DyBi$_2$O$_4$Br in P4/mmm by r2SCAN meta-GGA → electron density-of-states effective mass 0.28 m0, electron effective density of states (Nc) at room temperature 3.7e+18 cm⁻³, energy offset of the second conduction band from the first 2.05 eV, hole effective mass m$_p$* 0.99 m0, m$_h$* (DOS) 1.9 m0, effective DOS N$_v$ (T = 300 K) 6.6e+19 cm⁻³
BaAsSe$_3$ in P2$_1$/c by r²SCAN+rVV10 → electron density-of-states effective mass 5.6 m0, electron effective density of states (Nc) at room temperature 3.3e+20 cm⁻³, energy offset of the second conduction band from the first 0.00 eV, hole effective mass m$_p$* 1.7 m0, m$_h$* (DOS) 3.6 m0, effective DOS N$_v$ (T = 300 K) 1.7e+20 cm⁻³
K$_2$CeCdS$_4$ in P2/m by r²SCAN+rVV10 → electron density-of-states effective mass 34 m0, electron effective density of states (Nc) at room temperature 4.9e+21 cm⁻³, energy offset of the second conduction band from the first 0.00 eV, hole effective mass m$_p$* 1.4 m0, m$_h$* (DOS) 2.3 m0, effective DOS N$_v$ (T = 300 K) 8.7e+19 cm⁻³
SrReO$_4$Cl in C2/m by r2SCAN meta-GGA → electron density-of-states effective mass 2.8 m0, electron effective density of states (Nc) at room temperature 1.2e+20 cm⁻³, energy offset of the second conduction band from the first 0.09 eV, hole effective mass m$_p$* 2.3 m0, m$_h$* (DOS) 11 m0, effective DOS N$_v$ (T = 300 K) 9.2e+20 cm⁻³
PbMgCd$_2$F$_8$ in P2/m by r2SCAN meta-GGA → electron density-of-states effective mass 0.95 m0, electron effective density of states (Nc) at room temperature 2.3e+19 cm⁻³, energy offset of the second conduction band from the first 1.96 eV, hole effective mass m$_p$* 1.6 m0, m$_h$* (DOS) 2.4 m0, effective DOS N$_v$ (T = 300 K) 9.5e+19 cm⁻³
KCoIrSe$_3$ in P2$_1$/m by r2SCAN meta-GGA → electron density-of-states effective mass 9.3 m0, electron effective density of states (Nc) at room temperature 7.1e+20 cm⁻³, ΔE to next CB (same spin) 0.08 eV, hole effective mass m$_p$* 5.5 m0, m$_h$* (DOS) 8.8 m0, effective DOS N$_v$ (T = 300 K) 6.5e+20 cm⁻³
CsAg$_3$HfS$_4$ in P$\bar{4}$3m by r²SCAN+rVV10 → electron density-of-states effective mass 0.34 m0, electron effective density of states (Nc) at room temperature 5e+18 cm⁻³, energy offset of the second conduction band from the first 1.45 eV, hole effective mass m$_p$* 0.98 m0, m$_h$* (DOS) 2.4 m0, effective DOS N$_v$ (T = 300 K) 9.5e+19 cm⁻³
Sr3SnS4 in Pmm2 by r²SCAN+rVV10 → electron density-of-states effective mass 0.72 m0, electron effective density of states (Nc) at room temperature 1.5e+19 cm⁻³, energy offset of the second conduction band from the first 1.40 eV, hole effective mass m$_p$* 0.31 m0, m$_h$* (DOS) 0.51 m0, effective DOS N$_v$ (T = 300 K) 9.2e+18 cm⁻³
CeS$_2$Cl$_2$ in C2/m by r²SCAN+rVV10 → electron density-of-states effective mass 30 m0, electron effective density of states (Nc) at room temperature 4.1e+21 cm⁻³, energy offset of the second conduction band from the first 0.06 eV, hole effective mass m$_p$* 3.3 m0, in-plane hole effective mass 6.8 m0, m$_h$* (DOS) 12 m0
MgV$_4$O$_{10}$ in Pmm2 by r²SCAN+U → electron density-of-states effective mass 7.3 m0, electron effective density of states (Nc) at room temperature 5e+20 cm⁻³, ΔE to next CB (same spin) 0.45 eV, hole effective mass m$_p$* 9.0 m0, m$_h$* (DOS) 9.1 m0, effective DOS N$_v$ (T = 300 K) 6.9e+20 cm⁻³
BiCuCr$_2$O$_8$ in I$\bar{4}$m2 by r²SCAN+U → electron density-of-states effective mass 3.1 m0, electron effective density of states (Nc) at room temperature 1.3e+20 cm⁻³, energy offset of the second conduction band from the first 0.43 eV, hole effective mass m$_p$* 14 m0, m$_h$* (DOS) 14 m0, effective DOS N$_v$ (T = 300 K) 1.4e+21 cm⁻³
CsLi$_2$TlCl$_6$ in Cm by r²SCAN+rVV10 → electron density-of-states effective mass 0.70 m0, electron effective density of states (Nc) at room temperature 1.5e+19 cm⁻³, energy offset of the second conduction band from the first 3.77 eV, hole effective mass m$_p$* 3.0 m0, m$_h$* (DOS) 3.5 m0, effective DOS N$_v$ (T = 300 K) 1.6e+20 cm⁻³
Na2Ni2MnO6 in C2/m by r²SCAN+U → electron density-of-states effective mass 7.2 m0, electron effective density of states (Nc) at room temperature 4.9e+20 cm⁻³, ΔE to next CB (same spin) 0.35 eV, hole effective mass m$_p$* 2.8 m0, m$_h$* (DOS) 7.4 m0, effective DOS N$_v$ (T = 300 K) 5e+20 cm⁻³
Lu$_2$CAt$_2$ in P$\bar{3}$m1 by r²SCAN+rVV10 → electron density-of-states effective mass 2.0 m0, electron effective density of states (Nc) at room temperature 6.9e+19 cm⁻³, energy offset of the second conduction band from the first 2.93 eV, hole effective mass m$_p$* 0.46 m0, m$_h$* (DOS) 0.90 m0, effective DOS N$_v$ (T = 300 K) 2.2e+19 cm⁻³
BaHoAgSe$_3$ in Cmcm by r²SCAN+rVV10 → electron density-of-states effective mass 0.70 m0, electron effective density of states (Nc) at room temperature 1.5e+19 cm⁻³, energy offset of the second conduction band from the first 0.34 eV, hole effective mass m$_p$* 0.63 m0, m$_h$* (DOS) 0.68 m0, effective DOS N$_v$ (T = 300 K) 1.4e+19 cm⁻³
KNbS$_4$ in C2/c by r²SCAN+rVV10 → electron density-of-states effective mass 0.81 m0, electron effective density of states (Nc) at room temperature 1.8e+19 cm⁻³, energy offset of the second conduction band from the first 0.97 eV, hole effective mass m$_p$* 2.2 m0, m$_h$* (DOS) 4.1 m0, effective DOS N$_v$ (T = 300 K) 2.1e+20 cm⁻³